PET-OMat-S (machine-learned potential) gives the point defect $\mathrm{Sn_{As}}$ in AlAs [P4$_2$/mnm, no. 136] (1 in every 16 substituted) a substitution energy of 2.0 eV.
BEEF-vdW gives the point defect $\mathrm{Se_{Zn}}$ in ZnO (1 in every 18 substituted) a substitution energy of 4.5 eV.